HSE predicts that Rh1 S2 Te1(11$\bar{2}$0) (No. 166) (5.3 Å film) (remark: doubtful: it includes the strain energy of another functional's geometry) has a surface energy per unit area of 0.70 J m-2. r²SCAN gives the (010) surface of Ti2TaAl3 (Cmmm) (5.9 Å film) a theoretical band gap of 0.00 eV. MS-PBEl predicts that a Ge$_\text{As}$ center in Ag3 As1 Se4 (No. 215) (1 in 4) has an electronic DOS in a window of about ±0.4 eV centered on the Fermi energy of 0.436 states/eV per atom. r²SCAN predicts that a (10-11) film of Al (about 11 Å thick, with In for the outermost Al) has an electron work function of 4.02 eV. DFT-LDA gives a H$_\text{O}$ center in Nb1 O1 (No. 221) (1 in 12) (remark: doubtful: it includes the strain energy of another functional's geometry) a ΔE$_{sub}$ of 5.15 eV. r2SCAN+SOC predicts that Pd substituting for Ir (next to 12 Ir) in RuIr3 (P-6m2) (1 in 27) has an electronic DOS in a window of about ±0.4 eV centered on the Fermi energy of 1.010 states/eV per atom. r²SCAN predicts that a thin film exposing the (10$\bar{1}$0) face of Cu1 Pt2 Si2 Sr1 (about 11 Å thick (on the ordered crystal's own axes), with Co for the outermost Pt) has an electronic DOS in a window of about ±0.2 eV centered on the Fermi energy of 0.409 states/eV per atom and a largest single-site spin moment (m$_{max}$) of 1.484 μB. r²SCAN gives Fe8 Mo3 Ru1 (No. 156) an electronic DOS in a window of about ±0.4 eV centered on the Fermi energy of 0.903 states/eV per atom, a spin polarization P close to the Fermi level of -23.06 % and a largest single-site spin moment (m$_{max}$) of 2.777 μB. PET-OMat-S (machine-learned potential) gives a neutral Hf vacancy in Hf3Ta2Ga3 (P-31m) (48-atom cell, from the pure elements) a formation energy of 3.36 eV. HSE predicts that a neutral V$_\text{S}$ center (site 1 of 3) in Pb4 S3 Se3 Sn2 (No. 25) (24-atom cell) (remark: doubtful: the k-mesh, or the interpolation on it, may be too coarse) has a theoretical energy gap between occupied and unoccupied states of 0.106 eV. vdW-DF-C09 gives Cu1 In3 Sr1 (No. 107) an electronic DOS in a window of about ±0.4 eV centered on the Fermi energy of 0.388 states/eV per atom. HSE predicts that a Ga$_\text{Zn}$ center in Cd2 Se3 Te1 Zn2 (No. 5) (12.5% Ga) has a theoretical widest gap in the density of states around E$_{F}$ of 1.402 eV and a theoretical energy gap between occupied and unoccupied states of 0.000 eV. SevenNet-l3i5 (machine-learned potential) gives Ga1 N1 O2 Zn2 (No. 36) an atomic volume of 12.2 Å³/atom. r²SCAN gives Ba3 Fe1 O8 Ru1 (No. 160) a net magnetic moment μ of 0.43 Bohr magnetons per atom. PET-OMAD-S (machine-learned potential) predicts that a neutral V$_\text{S}$ center (site 3 of 3) in Ge8 S3 Se4 Te1 (No. 6) (32-atom cell, from the pure elements) (remark: doubtful: it includes the strain energy of another functional's geometry) has a formation energy of 2.29 eV. SCAN+rVV10 gives a neutral H$_\text{i}$ center in As2 C2 Hf3 V1 (No. 156) (32-atom cell) an electronic DOS in a window of about ±0.4 eV centered on the Fermi energy of 0.381 states/eV per atom. r²SCAN gives Nb1 P1 Ti2 (No. 63) a theoretical band gap of 0.00 eV. DD-r2SCANH predicts that Cu1 Ga4 In1 Se8 (No. 111) has a theoretical widest gap in the density of states around E$_{F}$ of 1.460 eV and a theoretical energy gap between occupied and unoccupied states of 1.460 eV. HSE gives Cr1 Hf1 N1 (No. 129) an electronic DOS in a window of about ±0.2 eV centered on the Fermi energy of 0.386 states/eV per atom. HSE12s+SOC gives an In$_\text{Ir}$ center in Al3 Ir1 (No. 194) (12.5% In) an electronic DOS in a window of about ±0.4 eV centered on the Fermi energy of 0.171 states/eV per atom. TASK predicts that the (100) surface of Cs2UO4 (I4/mmm) (10.9 Å film) has an electron affinity (EA) of 1.65 eV. DFT-LDA predicts that the (11-20) surface of Ge3SeTe2 (P3m1) (10.2 Å film) (remark: doubtful: it includes the strain energy of another functional's geometry) has a surface energy per unit area of 0.49 J m-2. r²SCAN predicts that a thin film exposing the (110) face of Mn1 N3 Sr1 Zr1 (about 9 Å thick (on the ordered crystal's own axes), with Ba for the outermost Sr) (remark: doubtful) has an electron affinity (EA) of 2.24 eV. r²SCAN predicts that an In$_\text{Pb}$ center (5-fold site) in Cd1 Pb3 S4 (No. 44) (1 in 9) (remark: doubtful: it includes the strain energy of another functional's geometry) has a ΔE$_{sub}$ of 0.43 eV.